PBEsol predicts that a thin (110)-oriented layer of AuIn2 (t ≈ 9 Å, outermost Au atoms replaced with Li) has a density of states N(E) averaged over approximately EF ± 0.2 eV of 0.496 states/eV per atom.